formula, case, method, remark, ΔBE(Al 2p3/2) relative to Al bound to 3 C in TEAl vapor [eV]
bare AlN(10-10), "Al atom (bonded to 2 C, and to N of the surface) of intact adsorbed AlEt3, coverage 1.08 per nm²", HSE06 ΔSCF on r²SCAN+rVV10 geometries, "not checked against measurements; partly dissociated, with a bond stretched by over 18%; at best metastable, as a reacted form is lower", -0.78